CaScAu4 (P4/mmm), (101) surface, 13.3 Å film by HISS → theoretical band gap 0.00 eV
HoVO4 (I41/amd) by HISS → net magnetization 0.67 μ_B/atom
platinum tin telluride (PtSnTe) (Pca21) by r2SCAN meta-GGA → heat of formation -0.57 eV atom⁻¹
HfMnIrRh intermetallic (F-43m), (110) face, 6.6 Å film by r2SCAN meta-GGA → work function φ 4.50 eV
Y3Zn2Al3 intermetallic (Cmcm), neutral Al_Y (next to 5 Al, 6 Y and 4 Zn), 48-atom cell by r2SCAN meta-GGA → average displacement of first-nearest-neighbor atoms away from the defect site -0.025 Å, displacement d_max of the most displaced host atom 0.148 Å
AgGaS2 (Pmn21), (010) surface, 15.8 Å film by v2-sregTM → E_vac − E_VBM 5.18 eV
(100)-oriented Ca1 N1 O2 Ta1 surface (I4/mcm), 5.4 Å film by HSEsol → electron affinity (EA) 2.21 eV
Sr2TaNbO6 (P4/mmm), neutral Ta interstitial, 30-atom cell, from the pure elements by MACE-MPA-0 (machine-learned potential) → formation energy E_f 6.05 eV
Hf5Bi4 intermetallic (I4/m), (001) face, 5.7 Å film by r2SCAN+D3(BJ) → work function φ 4.33 eV
barium yttrium fluoride (BaYF5) (P4/mmm), neutral Va_Y, 28-atom cell by r2SCAN meta-GGA → average displacement of first-nearest-neighbor atoms away from the defect site 0.256 Å, displacement d_max of the most displaced host atom 0.259 Å
Ti3Si5C8 (Cm), Al substituting for Si (site 5 of 5), 1 in 10 by r2SCAN meta-GGA → substitutional energy 1.40 eV
LaPdCd intermetallic (P-62m), (10-10) face, 6.6 Å film by HSE06 hybrid DFT → DOS within ~0.2 eV of E_F 0.616 states/eV per atom
Fe1 O4 P1 (C2), As_P, 1 in 4 by DD-RSH-CAM → theoretical maximum bandgap in the neighbourhood of the Fermi energy 7.904 eV, theoretical E_LUMO − E_HOMO 7.904 eV, net μ_spin per cell 0.000 μB, maximum atom-resolved spin moment 4.298 μB
Ge1 P4 Si1 Zn2 (I-4) by MACE-MPA-0 (machine-learned potential) → heat of formation -0.28 eV atom⁻¹
C1 N1 V1 Zr1 (R-3m) by PBEsol+DMFT → largest long-lived d-shell local moment in the paramagnetic state 0.256 μB, maximum short-time (τ = 0) d-shell moment 1.774 μB
MgIrGe (P-62m), (10-10) surface, 11.4 Å film by DFT (PBEsol) → DOS within ~0.2 eV of E_F 0.487 states/eV per atom
In1 S1 Se1 (P21/c) by r2SCAN meta-GGA → a-axis lattice constant 5.466 Å, b-axis length 8.683 Å, unit-cell parameter c 6.718 Å
barium zirconium ruthenium oxide (Ba2ZrRuO6) (Fm-3m), neutral Va_Ba, 30-atom cell by MS-B86bl → DOS within ~0.4 eV of E_F 0.162 states/eV per atom, DOS spin polarization near E_F -83.42 %, net μ_spin per cell 8 μB, maximum atom-resolved spin moment 1.788 μB
PtPd5 intermetallic (P-6m2), (11-20) face, 8.2 Å film by DFT (PBEsol) → γ_surf 2.02 J m⁻²
Ni1 O1 S2 Sr1 (Cmcm) by PET-MAD-S 1.6 (machine-learned potential) → maximum phonon frequency at Γ (simulation cell) 583.9 cm⁻¹
MgZrRuRh (P4mm) by r2SCAN+rVV10 → DOS within ~0.4 eV of E_F 0.443 states/eV per atom
V13Pd3 intermetallic (Amm2), neutral Pd_V (site 2 of 7), 32-atom cell by DFT (PBEsol) → DOS within ~0.4 eV of E_F 0.977 states/eV per atom
Cu6InSn (P-6m2), (11-20) surface, 10.9 Å film by HSE06 hybrid DFT (remark: doubtful) → work function φ 4.13 eV
lithium tin lead chloride (Li2SnPb3Cl10) (P1) by HSE06 hybrid DFT → theoretical band gap 3.77 eV
CuIn4AlSe8 (P-42m), S substituting for Se (next to 1 Al and 2 In), 6.25% S by BEEF-vdW → theoretical maximum bandgap in the neighbourhood of the Fermi energy 0.258 eV, theoretical E_LUMO − E_HOMO 0.258 eV
indium aluminum antimonide (In4AlSb5) (I-4m2), (100) face, 6.9 Å film by HISS → E_vac − E_VBM 5.18 eV
Hg2ZnO3 (Cmc21) by HSE06 hybrid DFT → theoretical E_LUMO − E_HOMO 0.079 eV
F1 Li1 Na2 Te1 (P4/mmm) by PET-MAD-S 1.6 (machine-learned potential) → arithmetic mean of the Voigt and Reuss shear moduli 28.88 GPa, VRH-averaged elastic modulus E 68.66 GPa, Poisson's ratio from the Hill-averaged bulk and shear moduli 0.189, longitudinal acoustic velocity (polycrystalline average) 4.575 km/s, v_t (polycrystal) 2.834 km/s, Θ_D (elastic) 352.2 K
B2 NiAl (Pm-3m) by PBEsol+SOC → DOS within ~0.4 eV of E_F 0.445 states/eV per atom
FeCo2Ni2 intermetallic (I4mm) by r2SCAN meta-GGA → DOS within ~0.4 eV of E_F 0.850 states/eV per atom, DOS spin polarization near E_F -66.55 %, maximum atom-resolved spin moment 2.921 μB
cadmium indium aluminum selenide (CdInAlSe4) (I-4), P_Se, 1 in 20 by DFT (PBEsol) (remark: doubtful) → theoretical maximum bandgap in the neighbourhood of the Fermi energy 0.709 eV
Ag1 B1 C4 N4 (P-43m), P_N, 1 in 16 by HSE06 hybrid DFT → substitutional energy 1.62 eV